Within r2SCAN, NaBiF4 in P4/mmm is found to have a density of 6.01 g/cm³, an energy above competing phases of 15 meV/atom and a cohesive energy of 3.89 eV/atom.

Nb2SnC MAX phase was studied in r2SCAN, where its work of adhesion to Ru(0001) by r2SCAN equals 4.98 J/m².

monoclinic MoO2(010)/rhombohedral B6O(0001) was studied in r2SCAN+rVV10 with HSE06 band edges (remark: this method failed a lab check: a barrier's change between two metals on one substrate), where its electron barrier equals 0.215 eV and its hole barrier equals 2.59 eV.

Within r2SCAN+rVV10, a cubic LaTe(100)/orthorhombic AlInN2(010) [wurtzite (10-10)] junction is found to have a shortest distance across of 2.41 Å and an interface dipole of -1.46 eV.

Within r2SCAN+rVV10, a tetragonal Ba2ZnN2(001)/cubic GaAs(100) junction is found to have a work of separation of 1.45 J/m², a shortest distance across of 1.90 Å and an interface dipole of -2.74 eV.

cubic BP(110) deposited on tetragonal BaTiO3(110) was studied in r2SCAN+rVV10 with HSE06 band edges, where its valence offset (film less substrate) equals 2.69 eV and its conduction offset (film less substrate) equals 1.35 eV.

a cubic Au(111)/tetragonal Pd4S(100) junction was studied in r2SCAN+rVV10, where its work of separation equals 2.95 J/m², its shortest distance across equals 2.72 Å and its contact potential equals 0.429 eV.

a tetragonal MgF2(110)/tetragonal CuInSe2(101) junction was studied in r2SCAN+rVV10, where its work of separation equals 0.603 J/m², its shortest distance across equals 2.30 Å and its interface dipole equals -0.0997 eV.

I-42d CdSnP2(100) on C2/m Ga2O3(100) was studied in r2SCAN+rVV10, where its work of separation equals 0.0714 J/m², its shortest distance across equals 1.71 Å and its interface dipole equals 0.437 eV.

Within r2SCAN+rVV10 with HSE06 band edges, cubic BP(110) deposited on cubic AlP(110) is found to have a valence offset (film less substrate) of 1.21 eV and a conduction offset (film less substrate) of 0.899 eV.

Within r2SCAN+rVV10, a cubic PrHg(110)/tetragonal Hf3Ge(110) junction is found to have a work of separation of 2.56 J/m², a shortest distance across of 2.93 Å and a contact potential of -0.555 eV.

Within r2SCAN, Sc4C2S in R-3m (remark: the crystal is unstable) is found to have an energy given off on taking up solid Al of 1.39 eV per Al atom.

Within r2SCAN+rVV10, Cmcm TaB(001) on R-3m Ca2PI(0001) (remark: this method failed a lab check: work of separation) is found to have a work of separation of 0.569 J/m².

cubic NiSi2(110)/cubic InSb(110) was studied in r2SCAN+rVV10 with HSE06 band edges (remark: this method failed a lab check: a barrier's change between two metals on one substrate), where its electron barrier equals -0.311 eV and its hole barrier equals 0.400 eV.

a monoclinic HfSe3(001)/tetragonal AgInTe2(110) junction was studied in r2SCAN+rVV10, where its work of separation equals 0.223 J/m², its shortest distance across equals 3.66 Å and its interface dipole equals 0.00265 eV.

Within r2SCAN+rVV10, a rhombohedral CuGaO2(01-12)/tetragonal Ba3TiS5(001) junction is found to have a work of separation of 0.844 J/m², a shortest distance across of 2.26 Å and an interface dipole of 0.616 eV.

a cubic Cu(100)/rhombohedral KHoS2(10-11) junction was studied in r2SCAN+rVV10 (remark: this method failed a lab check: work of separation), where its work of separation equals 0.813 J/m².

Within r2SCAN+rVV10 with HSE06 band edges, P42/mnm SnO2(100) on P-421m BaS3(001) is found to have a valence offset (film less substrate) of -1.88 eV and a conduction offset (film less substrate) of -1.48 eV.

Within HSE06 with r2SCAN's spin-orbit shift, an In2Se3-tet/ZrNI heterobilayer is found to have a theoretical lower sheet's gap of 1.17 eV and a theoretical upper sheet's gap of 1.50 eV.

Within r2SCAN+rVV10, a cubic TiRu(110)/monoclinic Al2O3(100) junction (remark: this method failed a lab check: work of separation) is found to have a work of separation of 0.954 J/m².

Within r2SCAN+rVV10, a cubic Pd(100)/orthorhombic Sr2Nb2O7(010) junction, fit 2 (remark: this method failed a lab check: work of separation) is found to have a work of separation of 0.856 J/m².

an orthorhombic LaLuO3(100)/cubic BaSnO3(110) junction was studied in r2SCAN+rVV10, where its work of separation equals 3.00 J/m², its shortest distance across equals 2.07 Å and its interface dipole equals -0.655 eV.

an Ir contact to Ge(111) was studied in r2SCAN, where its interface energy equals 0.648 J/m².

a rhombohedral AlF3(10-11)/hexagonal LiNbO2(0001) junction was studied in r2SCAN+rVV10, where its work of separation equals 0.607 J/m², its shortest distance across equals 1.83 Å and its interface dipole equals 3.82 eV.